First-principles data

Formula, Space group, Theory, Result
VNi4Zn3, P4/mmm, DFT-r2SCAN, ε2^inter(3 eV) 12; ε2^inter(5 eV) 8.7
AgMg2Pt, "Fm-3m, cubic", DFT-r2SCAN, density of states at the Fermi energy 0.30 per eV per atom
CaInNbO5, "C2/c, monoclinic", DFT-r2SCAN, band gap pressure coefficient 27.9 meV/GPa; calculated ∂Eg/∂(ln V) -3.64 eV; calculated hydrostatic deformation potential of the lowest direct gap (dE/d ln V) -3.68 eV; inverse volume compressibility 131 GPa
Zr2CuZn, P4/mmm, DFT-r2SCAN, mean interband ε″ (800–2500 nm) 32